HSE06 run on monoclinic HfO2 in P21/c, Te on O's site, on the O site with 4 Hf neighbours at a mean 2.20 Å, net spin 1 μB at charge +5 and 0 μB at charge +4, in a metastable form at charge +5 (remark: it has rearranged away from the named sites; one charge is never the lowest (negative U); an unsure charge correction; such energies were too low in their lab check) finished: vertical emission energy for recombination of a conduction band electron with the defect in charge state +5 = 3.91 eV